Computed values

[DFT (PBEsol)] L12 FePt3 [Pm-3m], on the lattice of VPt3: magnetic moment = 1.07 μB/atom [lab value: unstrained FePt3 (disordered fcc, Fm-3m): saturation moment per atom = 1 μB (disordered by cold working, low temperature)]
[r2SCAN meta-GGA] PdFe [Pm-3m], on the lattice of CoFe: magnetic moment = 1.71 μB/atom [lab value: unstrained PdFe (disordered fcc, Fm-3m): saturation moment per atom = 1.5 μB (298 K, atomically disordered)]